Computed values

Calculations on the rhombohedral RbLaSe₂ (11-20)/hexagonal molybdenum ditelluride (0001) heterointerface with r²SCAN+rVV10 with HSE06 band edges yield a ΔEv (RbLaSe₂ relative to MoTe₂) of -0.135 eV and a ΔEc (RbLaSe₂ relative to MoTe₂) of 1.53 eV.
With r²SCAN+rVV10, we obtain for Pmc21 ScAlN2(010) [wurtzite (10-10)] on Pn-3m SiC2N4(110), fit 2 a work per unit area to separate the interface into two free surfaces of 0.366 J/m^2, a minimum interfacial distance of 2.26 Å and an interfacial dipole of -1.49 eV.
With r²SCAN+rVV10, we obtain for rhombohedral nickel carbide (10-14) on top of hexagonal magnesium (0001) a work per unit area to separate the interface into two free surfaces of 2.77 J/m^2, a minimum interfacial distance of 2.28 Å and a contact potential difference Φ(Ni₃C) − Φ(Mg) of 0.966 eV.
Calculations on A15 Nb₃Au (111) on top of monoclinic Ba₂Bi₂O₅ (100) with r²SCAN+rVV10 yield a minimum interfacial distance of 1.80 Å and an interfacial dipole of 0.501 eV.
Calculations on orthorhombic scandium monosilicide (010) on top of cubic aluminum arsenide (110) with r²SCAN+rVV10 (remark: this method failed a lab check: work of separation) yield a work per unit area to separate the interface into two free surfaces of 1.44 J/m^2.
With r²SCAN+rVV10, we obtain for tetragonal Ta₂Ni (110) on top of tetragonal hafnium oxide (001) a minimum interfacial distance of 2.06 Å and an interfacial dipole of -0.375 eV.
With r²SCAN+rVV10 with HSE06 band edges, we obtain for rhombohedral arsenic (0001) on rock-salt potassium fluoride (100) (remark: this method failed a lab check: a barrier's change between two metals on one substrate) an electron Schottky barrier of 4.52 eV and a hole Schottky barrier of 3.88 eV.
Calculations on tetragonal Cu₂HgSiTe₄ (001) on top of rock-salt nickel oxide (100) with r²SCAN+rVV10 yield a work per unit area to separate the interface into two free surfaces of 0.794 J/m^2, a minimum interfacial distance of 2.02 Å and an interfacial dipole of 0.385 eV.
Calculations on the ZrSi₂O₆ (11-1) surface (C2/c, No. 15) with r2SCAN yield an E_surf of 1.0 J/m^2.
With r2SCAN, we obtain for SiGe (110) contacted by Sr₅Si₃ an areal energy density of the interface of 0.428 J/m^2.
Calculations on R-3m MgCN2(01-12) on P41212 SiO2(101), fit 2 with r²SCAN+rVV10 with HSE06 band edges yield a ΔEv (MgCN₂ relative to SiO₂) of 1.71 eV and a ΔEc (MgCN₂ relative to SiO₂) of -0.815 eV.
With r2SCAN, we obtain for SnCuLi₂ (F-43m, No. 216) (partner: MgO(001), face: (1 0 0)) an adhesion energy per unit area on MgO(001) from r2SCAN DFT of 1.02 J/m^2.
Calculations on F-43m GaAs(110) on Pca21 HfO2(110) with r²SCAN+rVV10 with HSE06 band edges yield a ΔEv (GaAs relative to HfO₂) of 3.74 eV and a ΔEc (GaAs relative to HfO₂) of -0.994 eV. As measured, the interface of GaAs with HfO2 has a valence band offset of 2.59 eV (GaAs's edge is the higher, film, HR-XPS core-level). As measured, the interface of HfO2 with GaAs has a conduction band offset of 1.9 eV (in size).
With r2SCAN, we obtain for Be₂ZnS₃ (Fdd2, No. 43) a ρ of 3.11 g/cm^3, a formation energy with respect to competing phases of 19 meV atom⁻¹ and a cohesive energy (E_coh) of 4.11 eV per atom.
Calculations on the zinc-blende beryllium telluride (110)/cubic silicon (100) heterointerface, coincidence cell 4 with r²SCAN+rVV10 with HSE06 band edges yield a ΔEv (BeTe relative to Si) of -0.572 eV and a ΔEc (BeTe relative to Si) of 0.696 eV.
With r²SCAN+rVV10, we obtain for fcc aluminum (111) on top of cubic neodymium hexaboride (111) a work per unit area to separate the interface into two free surfaces of 1.40 J/m^2, a minimum interfacial distance of 2.24 Å and a contact potential difference Φ(Al) − Φ(NdB₆) of -0.00565 eV.
With r²SCAN+rVV10, we obtain for the ML bismuth oxychloride/vanadium diselenide interface an energy per unit area to separate the interface into unrelaxed slabs of 0.228 J/m^2, a vertical distance between the monolayer and the surface of 3.33 Å, a WF of the contact of 5.17 eV and a change in vacuum level upon adsorption of the 2D material of 0.0133 eV.
With r²SCAN+rVV10, we obtain for P-3m1 CaO2H2(0001) on I-42d AgGaTe2(101) a work per unit area to separate the interface into two free surfaces of 0.186 J/m^2, a minimum interfacial distance of 2.73 Å and an interfacial dipole of -0.308 eV.
With r²SCAN+rVV10 with HSE06 band edges, we obtain for the cubic magnesium aluminate (100)/cubic germanium (100) heterointerface, coincidence cell 2 a ΔEv (MgAl₂O₄ relative to Ge) of -4.09 eV and a ΔEc (MgAl₂O₄ relative to Ge) of 2.51 eV.
With r²SCAN+rVV10 with HSE06 band edges, we obtain for F-43m AlP(110) on R-3m B6As(10-11) a ΔEv (AlP relative to B₆As) of 0.105 eV and a ΔEc (AlP relative to B₆As) of -1.02 eV.
With r²SCAN+rVV10, we obtain for cubic Pd₃Sn (110) on top of α-Po (100), coincidence cell 2 a work per unit area to separate the interface into two free surfaces of 2.26 J/m^2, a minimum interfacial distance of 2.74 Å and a contact potential difference Φ(Pd₃Sn) − Φ(Po) of -0.225 eV.
With r²SCAN+rVV10, we obtain for Cmcm DyCl3(021) on Cmcm Ta3N5(001), fit 2 a work per unit area to separate the interface into two free surfaces of 0.707 J/m^2, a minimum interfacial distance of 2.25 Å and an interfacial dipole of 0.790 eV.
With r²SCAN+rVV10 with HSE06 band edges, we obtain for MoSi2-type TaNi₂ (110) on scheelite-type SrZnF₄ (001) (remark: this method failed a lab check: a barrier's change between two metals on one substrate) an electron Schottky barrier of 1.90 eV and a hole Schottky barrier of 5.76 eV.
Calculations on Amm2 La4O4Se3(100) on I-42m Cu2ZnSiTe4(001) with r²SCAN+rVV10 yield a work per unit area to separate the interface into two free surfaces of 0.500 J/m^2, a minimum interfacial distance of 1.85 Å and an interfacial dipole of -1.02 eV.